Computed values

r²SCAN run on nitrogen dangling bond with three Ga neighbours plus an added H atom, near the interface of a HfO2 on GaN(0001) stack, N-face GaN(000-1)/HfO2, interface no. 2, 1.3 Å on the GaN side (remark: one site in one model; a lower structure may be missing; not checked against measurements) finished: energy gain on capture of a free H atom (positive if bound) without change of the charge state 0 = 4.54 eV, energy gain upon attaching an isolated hydrogen atom with the electron chemical potential at the VBM of GaN = 4.54 eV, binding energy relative to an isolated H atom with the Fermi level at midgap of GaN (positive = bound) = 3.98 eV, energy cost of removing the bound H as a free atom with EF at the conduction band edge of GaN = 2.80 eV
r²SCAN+rVV10 run on ZrSSe monolayer (S-Zr-Se from the bottom) on HfSe2, the upper layer displaced by 1/6 of the long diagonal of the cell relative to AbC CbA stacking, sites lettered from the bottom, anions upper-case, strained to a shared lattice, AbC AcB at 1/3 (remark: not checked against measurements) finished: stacking energy with respect to AbC AcB = 37.89 meV per unit cell, van der Waals gap (distance between facing atomic planes) = 3.423 Å, potential step (top vacuum minus bottom vacuum) = -93.8 mV
HSE06 on r²SCAN geometries run on aluminum fluoride (AlF3), Al PKA, α-AlF3 (176 atoms, 0 K), recoil from a site with 6 F neighbours, about 3° from [10-10], 40° from the closest bond, line passing 1.1 Å from the F atom 1.4 Å along the path, one MD trajectory after a 81 eV kick (remark: not checked against measurements) finished: stored energy of the relaxed damage = 7.71 eV
rev-vdW-DF2 run on *SiH3CH3 decomposition to *CH3 + *SiH3 over the Si-terminated (111) facet of CoSi2 already covered by 5.4 Co adatoms per nm², surface cell area 1.12 nm² (remark: this method missed its lab check on clean surfaces' barriers; an adsorbed state may be short-lived; it may split as it lands; only an estimate, as no saddle converged) finished: Ea from the adsorbed reactant = 0.63 eV
LAK on r²SCAN geometries run on amorphous In-Ga-Zn oxide (In:Ga:Zn = 1:3:6), O atom (bonded to 1 Ga and 2 Zn; 2.64 Å from the defect) at interstitial H (charge -1; as a hydroxyl; nearest metals Zn at 2.4 Å, Ga at 2.4 Å, Zn at 2.5 Å, Zn at 2.6 Å and Ga at 2.6 Å) (remark: such values missed their lab check; a learned potential made the glass; metals trap two of the electrons, and in HSE06 such forms are almost never as stable as charge +1; includes a lasting rearrangement of the glass; the sign means little, as η is near 1) finished: ¹⁷O NMR quadrupolar coupling parameter C_Q = -3.20 MHz
r²SCAN run on a Si vacancy with added H near the interface of SiO2 on Si0.75Ge0.25(001) strained to Si, 3.5 Å into the Si0.75Ge0.25 from interface 1 (remark: one site in one model; a nearby site is lower; a lower state of another sort isn't counted; includes a wider rearrangement of the stack; the defect moves or rebonds away from this site; not checked against measurements) finished: H binding energy, EF at the valence band top of Si0.75Ge0.25, reference interstitial H 8.3 Å into Si0.75Ge0.25, positive when bound = 2.46 eV, Eb (positive = bound) vs. H_i at 8.3 Å depth in Si0.75Ge0.25, EF = (EV + EC)/2 of Si0.75Ge0.25 = 2.74 eV
r²SCAN on r²SCAN+rVV10 geometries run on bare Mo(110), Si atom (in SiH; bonded to H, and to 4 Mo of the surface) of reacted SiH3 (split into SiH (on Mo) and 2 × H (on Mo)), coverage 0.89 per nm² (remark: other products may be lower) finished: ground-state q_Bader(Si) = 0.30 e, Bader charge of Si with the core hole (hole charge included) = -0.41 e, adsorbate Bader electron gain in the core-hole state (overstates charge transfer) = 1.37
r²SCAN+rVV10 run on bare monoclinic ZrO2 (-111) slab, band of the antisymmetric Si-C stretch of CH3 bonded to Si (mixed with the rock of CH3 bonded to Si; 2 modes per cell) at the reacting site after the step SiMe3(NMe2) → SiMe3* + NMe2*, cell area 1.3 nm² (remark: the product may have lower forms) finished: ⟨d⟩ of the stretching bonds = 1.867 Å, bond-projected interatomic force constant in Cartesian coordinates = 14.8 eV/Å², contrib. of named motion to band = 53 %